{"compound": "Cu4MgLi7Ge3Si", "space_group": "R3m, No. 160", "method": "r2SCAN+rVV10", "bulk modulus [GPa]": 71}
{"compound": "Be2Ge5N8", "space_group": "P21/m", "system": "(100) surface", "method": "PBEsol", "ionization potential [eV]": 5.6}
{"compound": "Ga2Mo3Nb2Ti", "space_group": "C2, No. 5", "system": "spin-orbit: if heavy", "method": "anisotropic Eliashberg theory in r2SCAN", "superconducting temperature by anisotropic Eliashberg theory in r2SCAN, with any correction for spin-orbit coupling [K]": 17.9}
{"compound": "Co2ZnSe4", "space_group": "C2/m, No. 12", "method": "HSE06", "computed least direct gap [eV]": 0.50}
{"compound": "Ga2Mg2O5", "space_group": "C2/m, No. 12", "method": "HSE06", "computed band gap [eV]": 4.0}
{"compound": "Re2Zn2O9", "space_group": "C2/m, No. 12", "method": "HSE06", "computed band gap [eV]": 2.9}
{"compound": "Sn6Cu6Pb3Sr3Ba6Sb2S32", "space_group": "R3, No. 146", "method": "HSE06", "net magnetic moment [μB per atom]": 0.0}
{"compound": "LiNaKP7", "space_group": "Pbca, No. 61", "method": "r2SCAN", "net magnetic moment [μB per atom]": 0.0}
{"compound": "IrMg2As", "space_group": "F-43m, No. 216", "method": "HSE06", "computed band gap [eV]": 0.0}
{"compound": "Sn4Sr3S5", "space_group": "R-3m, No. 166", "method": "r2SCAN+rVV10", "shear modulus [GPa]": 20, "Young's modulus [GPa]": 53}
{"compound": "InK5Se4", "space_group": "Pbca, No. 61", "method": "r2SCAN+rVV10", "density [g/cm³]": 2.81, "energy above competing phases [meV/atom]": 62, "cohesive energy [eV/atom]": 3.02}
{"compound": "Zn3Ag", "space_group": "Pm-3m, No. 221", "measured": "Zn3Ag (P63/mmc): formation enthalpy -21.8 kJ/mol (298 K)", "method": "r2SCAN", "formation energy [eV per atom]": 0.0}